DFT results

1. C$_8$H$_2$Cl$_4$O$_4$ (C2/m): LDA m$_h$* (harmonic average over directions) 3.983 m0
2. TaTi$_2$ (Fd$\bar{3}$m): WC mean density of states in a window of roughly ±0.2 eV centred on E$_F$ 1.830 states/eV per atom, spin polarization near the Fermi level 8.47 %, maximum local spin moment 0.514 μB
3. SbGaS$_3$ (R3m): PET-OMAD-S+D3(BJ) (machine-learned potential) C$_{44}$ 15.09 GPa, ν$_H$ 0.376
4. In$_2$Ga$_5$As$_5$Sb$_2$ (R3m), pressure: 4 GPa: optPBE-vdW volume per atom 25.7 Å³/atom
5. RbAgSiCl6 (P312), at 4 GPa: DD-r2SCANH absorption edge at α = 10 μm⁻¹ 8.144 eV, reflectance at 589 nm 6.566 %, 589 nm refractive index 1.689, imaginary refractive index (589 nm) 0.000, 193 nm refractive index 1.862, imaginary refractive index (193 nm) 0.014
6. MnIrCoSn (F-43m): SOGGA11 (remark: without LO-TO splitting) highest optical phonon frequency at Γ 200 cm^-1
7. UCuGa (P$\bar{6}$2m): GAM (remark: doubtful: it relaxed to a cell whose proportions differ from the given one's by over 8%) E$_f$ -0.33 eV atom⁻¹
8. PbZnTe$_2$ (P3m1): LDA m$_h$* (harmonic average over directions) 0.405 m0
9. C$_4$Cl$_3$CoO$_4$Si (R3), -1.5% strain applied along the [11$\bar{2}$0] axis: DD-PBE0 theoretical band gap E$_g$ 7.42 eV
10. Ru$_2$Mn (P$\bar{3}$m1), in the unit cell of Fe$_2$Mn: PBEsol+SOC theoretical band gap E$_g$ 0.00 eV
11. FeCoPt (P6$_3$/mmc), pressure: 4.5 GPa: PBEsol mean density of states in a window of roughly ±0.2 eV centred on E$_F$ 0.528 states/eV per atom, spin polarization near the Fermi level -48.86 %, maximum local spin moment 2.753 μB, orbital magnetic moment of the most magnetic element 0.056 μB
12. Mn$_2$CuAu$_3$ (Cmmm), [001], [100] shear strain component = +2.4%: PBEsol net magnetization 0.00 μ_B/atom